Computed values

N replacing O near the interface of SiO2 on the polar Al0.25Ga0.75N surfaces, 5.6 Å on the a-SiO2 side of interface 1, Al0.25Ga0.75N(0001) metal face, site bonded to 2 Si atoms by DFT (r2SCAN) (remark: one site in one model; shallow levels aren't counted) => q(E_F = E_VBM), Al0.25Ga0.75N 0.00 e, stable charge state for the Fermi level at the Al0.25Ga0.75N conduction band minimum -1 e